r²SCAN+rVV10 predicts that the reaction Hf(NMe2)4 → C8H23HfN4* + H* (by C-H scission; Hf(NMe2)4 = tetrakis(dimethylamido)hafnium) at a full inhibitor layer of butanal (bound by butanal → C4H7O* + ½ H2; 5.9 per nm²) on bare (110) face of molybdenum (1.54 nm² supercell) has a QTAIM charge of the reacting Mo atom at the transition state of 0.10 e, a QTAIM charge of the reacting C atom at the transition state of 0.49 e and a QTAIM charge of the reacting H atom at the transition state of -0.30 e.